Calculated properties

With a mean-field microkinetic model on r²SCAN+rVV10//rev-vdW-DF2 (worse than guessing on published processes), we obtain for thermal atomic layer deposition of nickel on Ni(111) from allyl(cyclopentadienyl)nickel and then CH3CH2OH (doses: 10 Pa for 2 s then 100 Pa for 10 s, with 5 s purges) (remark: this model missed its lab check; the model has no sink for the precursor's carbon, so any that stays limits growth; no growth of Ni, with solid C favoured; that may be false, as this functional puts deposition too far uphill) a net Ni loading per cycle at T = 100 °C of 0.00 atoms/nm², a net Ni loading per cycle at T = 200 °C of 0.00 atoms/nm², a net Ni loading per cycle at T = 300 °C of 0.00 atoms/nm² and a net Ni loading per cycle at T = 400 °C of 0.0055 atoms/nm².